First-principles data

Within HSE06//r2SCAN+rVV10, the reaction HBr(g) → HBr(surface, split or whole) on HBr-adsorbed GaAs(110) (surface density 8.9 HBr nm⁻², no preadsorbed species) (periodic surface cell, 1.35 nm² in area) (remark: r2SCAN+rVV10 missed its lab check on metals; a rebuilt layer, which a real surface needn't reach) is found to have a mean reaction energy (from zero up to this coverage) of -0.85 eV and a mean reaction energy (from 6.7 per nm² up to this coverage) of -0.55 eV. Within r2SCAN, O diffusion along the coincidence interface of Cu(111) with N-terminated wurtzite AlN(000-1) (periodic interface cell with 13:9 surface cells, 13.9° between the lattices, AlN strain -2.2% × -2.2%) (remark: this method missed its lab check; an idealized interface; some host atoms leave their sites in the lowest form; the cell's two interfaces act on each other across the thin layer) is found to have an activation energy including any defect formation (along [-101]) of 0.41 eV, an activation energy including any defect formation (along [1-21]) of 0.41 eV, an activation energy in the easiest direction minus the bulk's of -0.18 eV and an activation energy in the easiest direction minus the bulk's, plus the segregation energy of -1.14 eV. F diffusing interstitially in titanium boride TiB2 (P6/mmm) (along the fastest axis, parallel to the (001) plane, HF and H2 partial pressures of 1 bar each, dilute-solution approximation, compound formation neglected) was studied in r2SCAN + harmonic transition-state theory (remark: not checked against measurements), where its log10 of the permeability in atoms/(m s) (100 °C) equals -86.5, its log10 of the permeability in atoms/(m s) (400 °C) equals -40.1 and its log10 of the permeability in atoms/(m s) (800 °C) equals -18.5. Within r2SCAN, Fe on La's site in hexagonal La2O3 (P-3m1) (net spin 4 μB at charge -1 and 3 μB at charge -2) (remark: it has rearranged away from the named sites; a real capture probably passes through an excited state; one vibration describes it poorly; the host also self-traps holes; from an extrapolated curve; such barriers missed their lab check, and real ones can be far lower) is found to have a classical capture barrier from the configuration-coordinate curves (hole capture at charge -2) of 2.03 eV and a Marcus capture barrier (hole capture at charge -2) of 0.80 eV.